{"compound": "hydroxylated monoclinic HfO2(001), with 7.6 bridging OH per nm²", "system": "surface Hf atom (bonded to 6 O, and to O of the adsorbate; 1.0 Å below the adsorbate-free surface's top heavy atom) beside intact adsorbed hexafluoroacetylacetone (enol), coverage 0.95 per nm²", "method": "HSE06 ΔSCF on r2SCAN+rVV10 geometries", "remark": "its lab check passed, but had no case like this; its calibration, in a metal, may not carry over; at best metastable, as a reacted form is lower; less sure for a transition metal in a compound", "binding energy Eb of the hafnium 4f7/2 level with respect to the vacuum level of the surface without adsorbates (calibrated to one measured line) [eV]": 21.38}